compound & space group & case & method & remark & result \\
\hline
Cu(111) (clean surface) & - & surface Cu atom (bonded to 9 Cu, and to Ge of the adsorbate; 0.1 Å below the adsorbate-free surface's top heavy atom) beside reacted GeBr4 (split into Br2Ge (on Cu) and 2 × Br (on Cu)), at a coverage of 1.14/nm² & r²SCAN on r²SCAN+rVV10 geometries & other products may be lower & ground-state Bader charge of Cu -0.13 e; net Bader charge of the core-ionized copper atom, core-hole charge included 0.36 e \\
an extra Cu atom in amorphous WN & - & relaxed from the largest voids, mean over sites & r2SCAN meta-GGA & a learned potential made the glass & net Bader charge on Cu in the relaxed resting position 0.36 e; Cu Bader volume at the local minimum 11.3 Å³; Cu magmom, relaxed site 0.0 μ_B; nearest-neighbour distance from Cu at its equilibrium position 1.94 Å \\
TiN & Fm-3m, cubic & Cu interstitial (Cu_i) & r2SCAN meta-GGA & - & Bader charge on Cu 0.48 e; atomic magnetic moment of copper 0.0 μ_B; trace of the relaxation volume tensor 16.9 Å³; d_min(Cu-N) 1.92 Å; d_min(Cu-Ti) 2.19 Å \\
Nb & Im-3m, cubic & copper on the niobium sublattice at the γ_us configuration for (110) slip by 1/2[1-11] & r2SCAN meta-GGA & - & Bader charge on Cu at the site closest to the fault plane -0.90 e; distance between copper and its closest atom, for Cu on the site nearest the fault plane 2.729 Å; Bader charge of Cu far from the fault -0.87 e; Cu nearest-neighbour distance far from the fault plane 2.84 Å; ΔV_rel at a site remote from the fault plane -5.9 Å³ \\
copper interstitial in amorphous La2O3 & - & q = -1, ensemble mean over amorphous models, lowest-energy site in each & r2SCAN meta-GGA & a learned potential made the glass & Bader charge on the Cu atom -0.50 e; total magnetization 0 μ_B \\
Al3Sc & Pm-3m & Cu on Sc's site at the antiphase boundary on (111), with a shift of 1/2[1-10] & r²SCAN (VASP) & - & Bader charge on Cu at the site closest to the fault plane -0.8 e; closest copper–aluminum contact at the position nearest the plane of the fault 2.648 Å; distance of the Cu atom from its nominal position when occupying the site nearest the fault plane 0.36 Å; Bader charge of Cu far from the fault -1.0 e; d_min(Cu–Al) far from the fault 2.545 Å; off-center displacement of Cu far from the fault 0.49 Å \\
Si & Fd-3m, cubic & interstitial Cu atom at an intrinsic stacking fault (ISF) on (111), in the q = +1 charge state & r²SCAN (VASP) & - & Bader charge on Cu at the most stable fault site -0.1 e; minimum Cu–Si separation for the most stable site within the fault 2.352 Å; Bader charge of Cu far from the fault 0.2 e; d_min(Cu–Si) far from the fault 2.413 Å \\
an extra Cu atom in amorphous Hf2Si2O5N2 & - & charge 0, mean over cells' lowest sites & r2SCAN meta-GGA & a learned potential made the glass; charge or spin leaves the guest in some cells & Bader charge on the Cu atom 0.45 e; total magnetization 1 μ_B \\
an extra Cu atom in amorphous Zn2SiO4 & - & charge +1, mean over cells & r2SCAN meta-GGA & a learned potential made the glass & Bader charge of Cu at the migration saddle point 0.71 e; total spin magnetic moment at the top of the migration barrier 0 μ_B; closest-atom distance from Cu in the transition-state configuration for migration 2.00 Å; glass strain energy at the top of the migration barrier 0.96 eV \\
one Cu atom on free-standing monolayer 1H-WSe2 with one W vacancy & - & where it lands from below & r²SCAN+rVV10 & - & Bader charge on the Cu atom 0.49 e; Hirshfeld spin moment of Cu 0.27 μ_B; total magnetization 1 μ_B; shortest Cu–Se interatomic distance 2.40 Å; shortest Cu–W interatomic distance 2.95 Å \\
NbC & Fm-3m, cubic & migration of the Cu interstitial & r2SCAN meta-GGA & - & copper Bader net charge in the minimum-energy state 0.21 e; m_Cu, lowest-energy state 0.0 μ_B; defect-induced volume change upon relaxation, lowest-energy state 15.4 Å³; shortest Cu-C distance in the lowest-energy state 1.97 Å; shortest Cu-Nb distance in the lowest-energy state 2.29 Å \\
Ru & P63/mmc, hexagonal & (0001) cleavage with Cu replacing Ru atoms at the fracture plane, Γ_Cu = 3.95 nm⁻² (1 per 4 primitive 2D cells), cell charge q = 0, cut between atomic planes spaced by 2.13 Å, post-cleavage state with Cu on the geometry-optimized surface & r2SCAN meta-GGA & - & Bader charge on Cu 0.03 e; d_min(Cu-Ru) 2.657 Å; signed perpendicular distance Δz of Cu above the outermost atom of the host 0.11 Å \\